Simulation summary

1. amorphous oxide with a metal composition of In:Ga:Zn = 10:1:1, In atom (bonded to 5 O; to 6 O without the defect; 3.16 Å from the defect) at interstitial H (charge -1; as a hydroxyl; nearest metals Ga at 2.7 Å, Zn at 2.7 Å, In at 2.8 Å, In at 3.0 Å and In at 3.2 Å): HSE06 on r²SCAN geometries (remark: such values missed their lab check, which had only other elements; a learned potential made the glass; it may ionize in a larger cell; metals trap two of the electrons, and in HSE06 such forms are almost never as stable as charge +1; includes a lasting rearrangement of the glass) quadrupole coupling C_Q of ¹¹⁵In 221 MHz